Computed values

Crystal & Theory & Closest Zr separation at the energetically most favourable adsorption site [Å] & z$_{ad}$ − z$_{top}$(clean) at the lowest-energy site [Å] & Magnitude of the Hirshfeld atomic spin population N↑ − N↓ of the adatom at the minimum-energy site [μB] \\
\hline
a single Ge adatom on Zr(0001) & DFT-PBEsol & 2.63 & 1.61 & 0.00 \\